First-principles data

[r2SCAN+rVV10] Hf₂SnTe₈Ti in P2/m: theoretical band gap E_g = 0.00 eV
[r2SCAN] InPtU in P-62m: theoretical band gap E_g = 0.00 eV